DFT results

At the r2SCAN meta-GGA level, the (100) surface of Ca2In3 (Fdd2) (10.8 Å film) shows a work function Φ of 3.36 eV. According to BEEF-vdW, lead replacing aluminum (11-fold site) in Pt$_2$Al$_3$ (P$\bar{3}$m1, no. 164) (1-in-27 replacement) has an electronic DOS in a window of about ±0.4 eV centered on the Fermi energy of 0.201 states/eV per atom.